Calculated properties

Formula & Space group & Case & Functional & Remark & Result \\
\hline
zinc-blende InP & F-43m & O on P's site, charge +1, no free-carrier scattering, 1e20 defects/cm³ & HSE06 (partly with r²SCAN force constants) + T-matrix and Boltzmann transport & the same calculation in r2SCAN missed its lab check on dopants that give free carriers; the defect's scattering is probably a little low; the change in the bonds probably reaches beyond the atoms calculated & lattice contribution to thermal conductivity at room temperature including boundary scattering with L_b = 20 nm 4.48 W/(m K); lattice contribution to thermal conductivity at room temperature including boundary scattering with L_b = 100 nm 11.4 W/(m K); lattice contribution to thermal conductivity at room temperature including boundary scattering with L_b = 1000 nm 26.9 W/(m K) \\
3C-SiC & - & fluorine at an interstitial site (F_i), -1 charge state, 1 × 10²⁰ defects per cm³, excluding phonon scattering by free carriers & r²SCAN + T-matrix and Boltzmann transport & this method missed its lab check on dopants that give free carriers; the defect's scattering is probably a little low; may not be converged in the phonon mesh & lattice contribution to thermal conductivity at room temperature including boundary scattering with L_b = 20 nm 31.1 W/(m K); lattice contribution to thermal conductivity at room temperature including boundary scattering with L_b = 100 nm 74.0 W/(m K); lattice contribution to thermal conductivity at room temperature including boundary scattering with L_b = 1000 nm 152 W/(m K) \\
beta-Ga2O3 & C2/m & substitutional iron on the gallium site (Fe_Ga), octahedral Ga site, neutral, 5 unpaired electrons, 1e20 defects/cm³, axes b < c < a & r²SCAN + T-matrix and Boltzmann transport & this method missed its lab check; leaves out scattering by the defect's spin or reorientation; the change in the bonds probably reaches beyond the atoms calculated & lattice thermal conductivity κ_lat in the [100] direction at room temperature 14.2 W/(m K); κ_ph (∥ b, T = 300 K) 23.2 W/(m K); phonon thermal conductivity normal to the (001) plane at room temperature 18.4 W/(m K) \\
alpha-Al2O3 & R-3c & Sn on Al's site, charge -1, no free-carrier scattering, 1e20 defects/cm³, averaged over directions & HSE06 (partly with r²SCAN force constants) + T-matrix and Boltzmann transport & the same calculation in r2SCAN missed its lab check on dopants that give free carriers; the defect's scattering is probably a little low; may not be converged in the phonon mesh & lattice contribution to thermal conductivity at room temperature including boundary scattering with L_b = 20 nm 10.1 W/(m K); lattice contribution to thermal conductivity at room temperature including boundary scattering with L_b = 100 nm 15.0 W/(m K); lattice contribution to thermal conductivity at room temperature including boundary scattering with L_b = 1000 nm 20.9 W/(m K) \\